Computed values

formula & system & method & remark & effective coordination number in cation layer 7, counted from the surface with the higher vacuum level & effective coordination number in cation layer 8, counted from the surface with the higher vacuum level \\
\hline
slab model of the tetragonal Hf$_{0.5}$Zr$_{0.5}$O$_2$ (112) surface (P42/nmc, free-standing, 8 cation layers) & indexed on a 3.6 × 3.6 × 5.2 Å cell, Hf and Zr in alternate planes, with 2 H2O taken up on each face per 37 Å² cell & r2SCAN+rVV10 & not checked against measurements; it may have no barrier to the lower form; sensitive to the arrangement of H; only metastable & 6.2 & 6.4 \\
slab model of the orthorhombic Pbcn HfO$_2$ (011) surface (free-standing, 8 cation layers) & indexed on a 4.9 × 5.7 × 5.2 Å cell, with 2 H2O taken up on each face per 38 Å² cell & r2SCAN+rVV10 & not checked against measurements; sensitive to the arrangement of H & 5.8 & 5.2 \\